First-principles data

## ordered ZnTe<sub>0.25</sub>S<sub>0.75</sub> (I-42m, tetragonal)
DFT (r2SCAN) results
K<sub>0</sub>: 69 GPa

## hexagonal CdS(10-10)/cubic CaO(100) heterojunction
r²SCAN+rVV10 with HSE06 band edges results
valence band discontinuity ΔE<sub>v</sub> (positive if higher in the film): 0.378 eV
conduction band discontinuity ΔE<sub>c</sub> (positive if higher in the film): -2.74 eV